DFT results

Task: estimate the GGA-PBEsol result for SrB12Si in No. 123.
Answer: heat of formation 0.0 eV/atom

Task: estimate the GGA-PBE result for Hg2AgF3 in No. 164.
Answer: heat of formation -1.1 eV/atom